Calculated properties

With DFT (LDA), we obtain for Sr2Pd2Ga (Immm) a density of states within about 0.2 eV of the Fermi energy of 0.530 states/eV per atom.

With DFT-HSE06, we obtain for a (110) surface slab of SrCaSn (roughly 11 angstroms thick) an E_vac − E_VBM of 3.45 eV.

With vdW-DF2, we obtain for the (001) surface of La3Co (Pnma) (thickness t = 16.2 Å) (remark: doubtful: it includes the strain energy of another functional's geometry) an E_surf of 0.73 J/m^2.

Calculations on the (001) surface of V7W2Mo2 (C2/m) (11.4 Å film) with r2SCAN+rVV10 (remark: doubtful: it includes the strain energy of another functional's geometry) yield an E_surf of 3.38 J/m^2.

With DFT-PBEsol, we obtain for the (100) surface of CsRbTlSb (Imm2) (thickness t = 9.2 Å) an E_surf of 0.20 J/m^2.

Calculations on Sc4Cu2ZnAl (R-3m) with r2SCAN+rVV10 yield an average volume per atom of 17.9 Å³/atom.

Calculations on the (100) surface of YScNi2Zn (Imm2) (thickness t = 10.3 Å) with DFT-PBEsol yield an E_surf of 1.62 J/m^2.

Calculations on Vac_Y^0 in YAlGe (I4/mmm) (supercell of 30 atoms) with DFT-r2SCAN yield a density of states within about 0.4 eV of the Fermi energy of 0.362 states/eV per atom.

Calculations on Ti_W in WMo5Al2 (P-4m2) (sublattice concentration 1/4) with r2SCAN+rVV10 yield a density of states within about 0.4 eV of the Fermi energy of 0.399 states/eV per atom.

Calculations on the (001) surface of LiUN2 (I41/amd) (thickness t = 8.3 Å) with DFT-PBEsol yield an E_vac − E_F of 1.94 eV.

Calculations on the (0001) surface of Sc4Pd2Ag (R-3m) (14.8 Å film) with DFT-r2SCAN yield a mean nearest-neighbour distance of 2.798 Å, a film thickness measured between the outermost atomic centers of 13.18 Å and a shortest interatomic contact of 2.769 Å.

With r2SCAN+rVV10, we obtain for V2Cl3Br3 (P-62m) (remark: doubtful: it includes the strain energy of another functional's geometry) a heat of formation of -1.49 eV atom⁻¹.